| Formula | Space group | Functional | Remark | net magnetic moment μ [μB/atom] |
|---|---|---|---|---|
| Ba4Cu3Mn2O4S4 | Ibam | r²SCAN | the magnetic order is undecided | 0.0 |
| AgCd2GaSe2S2 | Cm | r2SCAN+rVV10 | - | 0.0 |
| LaRuSi | P4/nmm | r2SCAN+rVV10 | - | 0.0 |
| orthorhombic PdSe2 | - | r2SCAN+rVV10 | - | 0.0 |
| MnFe6Ga3 | P21/m | r²SCAN | - | 1.9 |
| Sr6MnSc(BO3)6 | P-1 | r2SCAN+U | the magnetic order is undecided | 0.1 |
| KCuTe2 | P4/nmm | r²SCAN | - | 0.0 |
| ZnCr3(SO4)6 | R3 | HSE | - | 0.2 |